Computed values

r2SCAN gives InGa3PSb3 (space group P3m1) a volume per atom of 28.2 Å³ per atom.